Calculations on AuBa4Pt3 (Pmm2, No. 25) with r2SCAN yield a stiffness coefficient c11 of 65.4 GPa, a stiffness coefficient c12 of 37.5 GPa, a stiffness coefficient c13 of 30.3 GPa, a stiffness coefficient c22 of 62.6 GPa, a stiffness coefficient c23 of 33.9 GPa and a stiffness coefficient c33 of 64.2 GPa.